DFT results

Formula & Symmetry & Functional & Result \\
\hline
Ta$_3$AlN$_6$ & P2$_1$/m & DFT-r2SCAN & volume per atom 9.8 Å^3/atom \\
Sn$_2$GeAs$_4$ & P$\bar{4}$2$_1$m & r2SCAN+rVV10 & theoretical energy band gap 0.00 eV \\